- neutral complex [Zr(C2O4)2(H2O)4] in water, square antiprismatic, singlet, ligand bound by 4 carboxyl O; ligand, in any protonation state: oxalate: ωB97M-V/SMD//B3LYP-D4 with no outer waters min. Wiberg BO for Zr–O(carboxyl) 0.48, greatest Wiberg BO of any Zr–O(carboxy) bond 0.54, smallest WBI between Zr and a coordinated water molecule 0.34, greatest Zr–Ow Wiberg index among the water ligands 0.35
- 4H-CSi, fluorine-phosphorus pair (F_i–P_C), 4H polytype, charge 0, on the C site with 4 Si at 1.88 to 1.90 Å, atom: F with 3 Si at 1.88 to 2.01 Å, 1 P at 2.25 Å and 5 C at 2.28 to 2.34 Å, part of the defect: r2SCAN ΔSCF (remark: such values missed their lab check, which had only other elements) F 1s core-level shift with respect to F_C in the +1 charge state -2.58 eV, initial-state term of ΔEB(F 1s) (reference: F on the C site, defect charge +1) -2.52 eV, final-state contribution to the F 1s core-level shift relative to F on the C site in charge state +1 -0.06 eV